First-principles data

- BeHg4Se5 [I-4], -1% biaxial strain in the (001) plane: PET-OMAD-S (machine-learned potential) frequency of the lowest Γ-point optical mode (negative values denote imaginary frequencies) 25.49 1/cm